Calculated properties

Al$_{2}$ScCu$_{3}$Se$_{6}$ (C2) | r2SCAN0 | calculated energy band gap 3.42 eV
Ni$_{4}$Zr$_{2}$HfGe$_{4}$ (Immm), +0.5% uniaxial strain along [100] | vdW-DF2 | calculated energy band gap 0.00 eV
Cd$_{2}$Mg$_{2}$RbKCs$_{2}$Sb$_{4}$ (Fmm2), +1.2% uniaxial strain along [100] | TASK | calculated energy band gap 1.24 eV
Cd$_{5}$BeSe$_{6}$ (P3m1) | HSE06 | calculated energy band gap 1.68 eV
Zn$_{4}$CdMgTe$_{6}$ (P3m1) | HLE17 | calculated energy band gap 1.69 eV
AlZn$_{3}$ScO$_{6}$ (R3m) | AM05 | calculated energy band gap 2.12 eV
Co$_{2}$MgCaSi$_{2}$ (P$\bar{3}$m1), at 6 GPa | SCAN+rVV10 | calculated energy band gap 0.00 eV
HoSb$_{2}$O$_{4}$I (P4/mmm) | HSE06 | calculated energy band gap 1.54 eV
Sn2SeTe, sheet, -1% biaxial strain in its plane | HSE12s | calculated energy band gap 1.01 eV
CoVGe$_{2}$ (P4/nmm), +1% biaxial strain in the (001) plane, other dimensions held | r²SCAN | calculated energy band gap 0.00 eV
Hg$_{4}$PbSeTe$_{4}$ (Imm2), on the lattice of CdHg4SeTe4 | HISS+SOC | calculated energy band gap 1.24 eV
lead dioxide (Pnma), +3% uniaxial strain along [010] | r²SCAN | calculated energy band gap 0.00 eV; vs experiment: unstrained PbO2 (β, P42/mnm): optical gap = 1.7 eV